{"formula": "one CH4 molecule on free-standing monolayer h-BN with a ten-atom hole (two fused rings) whose 8 rim atoms each carry one H", "case": "the relaxed defect's two sides differ, and one is called the upper, in its physisorption well on the upper side", "xc": "r²SCAN+rVV10", "calculated E_gap(Γ) for a sheet supercell of 94 atoms [eV]": 4.91}
{"formula": "H-phase AlTi2N", "xc": "LAK", "remark": "not checked against measurements", "Sharvin conductance per unit area through the (0001) plane [×10¹⁵ S/m²]": 0.475, "Sharvin conductance per unit area through the (10-10) plane [×10¹⁵ S/m²]": 0.534, "Sharvin conductance per unit area through the (11-20) plane [×10¹⁵ S/m²]": 0.536, "Sharvin conductance per unit area through the (10-11) plane [×10¹⁵ S/m²]": 0.548, "average Sharvin conductance per unit area over all plane orientations [×10¹⁵ S/m²]": 0.551}